DFT results

Crystal & Space group & System & Functional & Remark & Result \\
\hline
GeSi7C8 & P-4m2 & on the lattice of SnSi7C8 & DFT-HSE06 & - & calculated min. direct gap 2.259 eV \\
Cs$_{2}$PuCl$_{6}$ & P$\bar{3}$m1 & +2.4% biaxial (11$\bar{2}$0) strain at constant perpendicular cell length & LDA+U & - & net magnetization 0.44 Bohr magnetons per atom \\
ordered Sn$_{0.125}$Si$_{0.875}$ & P$\bar{4}$3m & - & LAK & - & mixing enthalpy (reference states: Si and Sn, both in space group Fd$\bar{3}$m) 105.2 meV per atom \\
NbCr2Si & Ama2 & - & PET-OMat-S (machine-learned potential) & - & volume per atom 13.4 A^3/atom \\
SnSi$_{5}$ & Imm2 & - & AK13 & - & hole effective mass m$_{h}$* harmonically averaged over directions 0.242 m₀ \\
TiNbMoCu & F$\bar{4}$3m & - & optB88-vdW & - & volume per atom 15.8 A^3/atom \\
VTa$_{2}$N$_{3}$ & R32 & - & PET-MAD-S 1.6 (machine-learned potential) & without LO-TO splitting & ω$_{max}$(Γ) 623 cm^-1 \\
La2Ge2Te & R-3m & - & PET-OMat-S (machine-learned potential) & without LO-TO splitting & ω$_{max}$(Γ) 175 cm^-1 \\
anti-ThCr2Si2-type Gd$_{2}$BiO$_{2}$ & - & uniaxially strained by +1% along [001] & HSE12 & - & net magnetization 2.81 Bohr magnetons per atom \\
CaMgK2I6 & Pm & - & HISS & - & calculated min. direct gap 4.299 eV \\
SrSc$_{2}$O$_{4}$ & P2$_{1}$/m & - & SevenNet-0 (machine-learned potential) & - & formation energy from the elements -3.38 eV atom⁻¹ \\
Mg$_{3}$Pt$_{2}$Cu & P4/mmm & - & DFT-r2SCAN & - & formation energy from the elements -0.62 eV atom⁻¹ \\